Simulation summary

delta′-strontium metasilicate in No. 14, Ga substituting for Si (Ga_{Si}) (site 1 of 2), substitution level 1/8 by MS1 => net spin moment of the cell 1.001 μB, largest spin moment on one atom 0.641 μB
inverse spinel magnesium indium oxide in No. 74, Cu substituting for Mg (Cu_{Mg}), substitution level 1/4 by HSE06 hybrid DFT => net spin moment of the cell 1 μB, largest spin moment on one atom 0.798 μB